Simulation summary

Crystal & Symmetry & System & Theory & RPBE electrosorption potential of OH [V] & Electrosorption valency of OH (RPBE) \\
\hline
FeIr3 & Pm-3m & pH: 0, face: (1 1 1) & RPBE & 0.67 & -1.1 \\